* reaction Mo((CH3)3CN)2(N(CH3)2)2* → Mo((CH3)3CN)2(N(CH3)2)* + N(CH3)2* on Si-terminated tetragonal MoSi2(112) precovered with 1.8 (CH3)3CN per nm², 1.65 nm² of surface per periodic cell: optB88-vdW//rev-vdW-DF2 (remark: the same calculation in rev-vdW-DF2 missed its lab check on clean surfaces' barriers; the surface itself rearranges; the barrier may be far too high, as the path may not begin at the reactant's lowest pose; the layer rearranges into a higher form than its reference, and a lower one may exist) activation barrier from the adsorbed reactant 0.98 eV